Calculated properties

orthorhombic Y₂S₃(010) surface (space group No. 62), d_slab = 3.8 Å by DFT-r2SCAN → surface energy 0.51 J/m²